DFT results

crystal  symmetry  system  method  density of electronic states g(E) within roughly 0.2 eV on either side of the Fermi level [states/eV per atom]
SSeTe4Zr3  P3m1  +1% biaxial strain in the (0001) plane  EV93  0.160